{"formula": "hexagonal Co12Tm2P7", "sg": "P-6", "xc": "r2SCAN", "density [g/cm³]": 8.58}
{"formula": "(NH4)2RuCl6", "sg": "Fm-3m", "xc": "r2SCAN+rVV10", "density [g/cm³]": 2.54}
{"formula": "FeNiRhZn", "sg": "F-43m", "xc": "r2SCAN", "remark": "elastically unstable", "density [g/cm³]": 9.38}
{"formula": "tetragonal Au5Ag4Mg", "sg": "P4/mmm", "xc": "r2SCAN", "remark": "elastically unstable", "density [g/cm³]": 13.6}
{"formula": "rhombohedral BaZn2Se2O6Cl2", "sg": "R-3m", "xc": "r2SCAN", "remark": "elastically unstable", "density [g/cm³]": 4.55}
{"formula": "Ce3NbO4S3", "sg": "Pbam", "xc": "r2SCAN", "density [g/cm³]": 5.66}
{"formula": "hexagonal SnGaRh3Ca", "sg": "P-6m2", "xc": "r2SCAN", "density [g/cm³]": 8.04}
{"formula": "tetragonal Cr2TiB2", "sg": "I4/mmm", "xc": "r2SCAN", "remark": "elastically unstable", "density [g/cm³]": 5.81}
{"formula": "Ba4InO", "sg": "Cmcm", "xc": "r2SCAN+rVV10", "remark": "elastically unstable", "density [g/cm³]": 5.16}
{"formula": "monoclinic BiAsSe3", "sg": "P2_1/m", "xc": "r2SCAN+rVV10", "remark": "elastically unstable", "density [g/cm³]": 5.61}
{"formula": "C11H14OS", "sg": "P-1", "xc": "r2SCAN+rVV10", "density [g/cm³]": 1.32}
{"formula": "PbCu2(SeO3)2Br2", "sg": "Cmcm", "xc": "r2SCAN", "density [g/cm³]": 5.35}
{"formula": "monoclinic Bi3O14P3", "sg": "C2", "xc": "r2SCAN", "density [g/cm³]": 5.60}
{"formula": "orthorhombic InCo2Nd", "sg": "Pmma", "xc": "r2SCAN", "density [g/cm³]": 8.09}
{"formula": "hexagonal Ga3Ni2MnTi3", "sg": "P-62m", "xc": "r2SCAN", "density [g/cm³]": 7.05}
{"formula": "hexagonal Fe2Ge", "sg": "P-62m", "xc": "r2SCAN", "density [g/cm³]": 8.17}
{"formula": "tetragonal GaNi14Ti", "sg": "P4/mmm", "xc": "r2SCAN", "density [g/cm³]": 8.94}
{"formula": "tetragonal Ti2LaSrO6", "sg": "I-42m", "xc": "r2SCAN+U", "density [g/cm³]": 5.73}
{"formula": "Y2Au4Ga3Ge", "sg": "P-4m2", "xc": "r2SCAN", "density [g/cm³]": 10.5}
{"formula": "orthorhombic UCuCsS3", "sg": "Cmcm", "xc": "r2SCAN+rVV10", "density [g/cm³]": 5.63}
{"formula": "trigonal Sn6Ag3Li17", "sg": "P31m", "xc": "r2SCAN", "density [g/cm³]": 4.02}
{"formula": "Sc2(TeO3)3", "sg": "P21/c", "xc": "r2SCAN", "density [g/cm³]": 4.82}
{"formula": "trigonal PuFeTlO6", "sg": "P-31c", "xc": "r2SCAN", "density [g/cm³]": 8.55}
{"formula": "rhombohedral Ga2BaSb2O7", "sg": "R32", "xc": "r2SCAN", "density [g/cm³]": 4.84}
{"formula": "tetragonal ordered HgTe0.5Se0.5", "sg": "I-42d", "xc": "r2SCAN+rVV10", "density [g/cm³]": 7.94}
{"formula": "Ta2TeS3", "sg": "Imm2", "xc": "r2SCAN+rVV10", "density [g/cm³]": 7.49}
{"formula": "triclinic MoCoSr2O6", "sg": "P-1", "xc": "r2SCAN+U", "density [g/cm³]": 5.71}
{"formula": "monoclinic ZrAgSi2O7", "sg": "C2", "xc": "r2SCAN", "density [g/cm³]": 4.49}
{"formula": "orthorhombic OsLa3", "sg": "Pnma", "xc": "r2SCAN", "density [g/cm³]": 8.03}
{"formula": "tetragonal Cu3PdSr2Sb4", "sg": "P-4m2", "xc": "r2SCAN", "density [g/cm³]": 7.02}
{"formula": "orthorhombic Ru3Sm2Ge5", "sg": "Ibam", "xc": "r2SCAN", "density [g/cm³]": 8.99}
{"formula": "InVO4", "sg": "I41/amd", "xc": "r2SCAN", "density [g/cm³]": 5.20, "observed": "InVO4 (phase not stated): density 4.61 g/cm³ (crystalline phase)"}